Mg2Zn2SeTe3 (R3m) was studied in PET-OMAD-S (machine-learned potential), where its lowest ω_opt(Γ) (< 0 if imaginary) equals 29.23 cm⁻¹.